compound	space group	theory	result
Si3PCl	Pmn2_1	r²SCAN+rVV10	density 2.27 g/cm³; cohesive energy 4.26 eV/atom
Cu4Si3	P21/m	DFT-r2SCAN	density 5.69 g/cm³; energy above competing phases 58 meV/atom; cohesive energy 4.23 eV/atom; states at Fermi level 0.22 per eV per atom
SrMnO2	Pca2_1	DFT-r2SCAN	density 4.78 g/cm³; cohesive energy 5.09 eV/atom
Mo2CoNiPt3	C2/m	DFT-r2SCAN	density 15.23 g/cm³; energy above competing phases 26 meV/atom
DyCrGeO5	Pbam	r²SCAN+U	density 6.94 g/cm³; energy above competing phases -12 meV/atom
ZrSnGe	I4_1/amd	DFT-r2SCAN	density 7.59 g/cm³; energy above competing phases 99 meV/atom; cohesive energy 4.76 eV/atom; states at Fermi level 0.25 per eV per atom
ScB	R-3m	DFT-PBEsol	density 3.44 g/cm³; states at Fermi level 0.73 per eV per atom
Ag2Ge2RuS5	P1	r²SCAN+rVV10	density 5.20 g/cm³; energy above competing phases 85 meV/atom; cohesive energy 3.97 eV/atom; states at Fermi level 0.15 per eV per atom